As on Ga's site with added H near the interface of Al2O3 on cation-terminated In0.5Ga0.5As(001), 0.6 Å into the In0.5Ga0.5As from interface 1, the upper cation-terminated (001) face of In0.5Ga0.5As against Al2O3 by HSE (remark: one site in one model) → total spin magnetisation in charge state -1 0.00 μB
HfO$_2$ etching in water (cluster Hf(OH)$_3$-OHf(OH)$_3$, Hf-O bond broken by 2 HF), 3 further explicit waters, etchant at 1 mol/L, its parts already together, a path on which the metal first binds the new group by LC-ωPBE-D3(BJ)/SMD//B3LYP-D4 (remark: this method missed its lab check; includes the metal's uptake of water; the metal may hold too few waters; forms with a further bridge, which can be much lower, were left out) → Gibbs free energy of TS2 (Hf–F bond formation) relative to the separated reactants at 25 °C -127.2 kJ mol⁻¹
GaSb (F-43m) with Se on 3.12% of the Sb sites (5.5×10²⁰ cm⁻³), periodic array of neutral dopants, at the undoped r2SCAN+rVV10 lattice, no spin-orbit coupling by LAK on r²SCAN geometries (remark: not checked against measurements) → rigid-band E$_F$ − E$_{CBM}$ of the pure host at equal electron concentration 0.464 eV, rigid-band density of states at the Fermi level of the undoped host at the same electron concentration 3.2e+21 per eV per cm³
reaction Ru(Me-amd)2(CO)2(g) → Ru(s) + 2 CH3CHNCH3(g) + CH2NH(g) + HCN(g) + 2 CO(g), Me-amd: N,N'-dimethylacetamidinate by CCSD(T) with measured sublimation enthalpies → reaction enthalpy at 298 K 3.39 eV
chemisorbed H atom on cyclopentadienyl-modified Mo(321) (2.4 ligands/nm²), 1.67 nm² cell by r²SCAN+rVV10//rev-vdW-DF2 (remark: the same calculation in rev-vdW-DF2 missed its lab check on clean surfaces; the layer has a lower arrangement that the search missed; the clean surface's cell may differ in width) → ΔE$_{ads}$ relative to the clean surface (positive = weaker adsorption) 0.10 eV
a free-standing (100) film of 6 cation layers cut from polar orthorhombic (Pca21) HfO2, polar axis c, 1×2 cell, bare, doped with 1 Ta for Hf and 1 N for O per 51 Å² cell, dopants in the outermost cation layer by r²SCAN+rVV10 (remark: this method missed its lab check; the doped film is only metastable with the dopants in the middle) → segregation energy from the film center, negative if favorable -0.753 eV per Ta
monoclinic hafnium dioxide (No. 14), Ta$_{Hf}$–Mg$_{Hf}$, in its lowest form at each charge by r²SCAN (remark: the pair may not be bound; the supercell may bias an open shell's anisotropy; not checked against measurements) → lowest principal elastic dipole moment at charge -3 and E$_F$ = E$_v$ (positive sign: defect expands the lattice) -2.8 eV, median eigenvalue of P$_{ij}$ for q = -3 and E$_F$ = E$_v$ (positive = lattice expansion) 2.2 eV, elastic dipole tensor, max. principal value (q = -3, E$_F$ at VBM, > 0 for expansion) 13.2 eV
gas-phase oxidative addition of HF to PtCl2(CO) to form PtHCl2F(CO) by PW6B95-D3(BJ)//ωB97X-D3(BJ) (remark: the same calculation in ωB97M-V missed its lab check on transition metals' reaction enthalpies; a species has a lower, rearranged form) → heat of reaction ΔH at 298 K 67.1 kJ mol⁻¹
interstitial H near the interface of GeO2 on Ge(001), 0.3 Å into the amorphous GeO2 from interface 1, bonded to 1 O at charge +1, bonded to 1 Ge at charge -1, Fermi level at the VBM of Ge, against H2 molecules by HSE (remark: one site in one model; includes a wider rearrangement of the stack; not checked against measurements) → formation energy for a defect charge of -1 1.23 eV
the aqueous oxidation of the Ge-Ge bond of Ge(OH)F2-GeH3 (a cluster model of germanium) by H2O2, 3 further explicit waters, etchant at 1 mol/L, multistep oxidation by ωB97M-V/C-PCM//B3LYP-D4 (remark: this method missed its lab check) → Gibbs free energy of the reactant complex relative to the separated reactants at 25 °C 35.2 kJ mol⁻¹, TS1 free energy relative to the separate reactants at 25 °C (Ge-O forms, Ge-Ge breaks, 2 H transfers) 62.3 kJ mol⁻¹, Gibbs energy of the first intermediate relative to the separated reactants (with the bond broken and nothing in its place, 25 °C) 30.8 kJ/mol, G(INT2) − G(separated reactants) at 25 °C (bond cleaved, no new bond in its place) 17.5 kJ mol⁻¹, Gibbs energy of the third transition state relative to the separated reactants (Ge-O forms, O-O breaks and 3 H transfers, 25 °C) 106.1 kJ/mol, Gibbs free energy change from the separated reactants to the product complex at 25 °C -346.6 kJ mol⁻¹
c-indium sesquioxide, N$_{O}$–Al$_{In}$, charge +2, spin 1/2, on the In site with 6 O at a mean 2.19 Å, about C1 symmetry, nucleus: In with 6 O at 2.10 to 2.28 Å, 3.18 Å from the atom with the most spin by r²SCAN on HSE06 geometries (remark: the isotropic part lacks core polarization) → indium-115 isotropic HFC constant 52.2 MHz, ¹¹⁵In anisotropic HF coupling A$_{aniso}$ (A∥ = A$_{iso}$ + 2A_aniso) 4.48 MHz
gaseous InMe(OtBu), name: (tert-butoxo)(methyl)indium by binary-encounter-Bethe (BEB) theory on G0W0 levels//ωB97X-D3(BJ) (remark: this method missed its lab check) → peak electron-impact TICS 21.9 Å²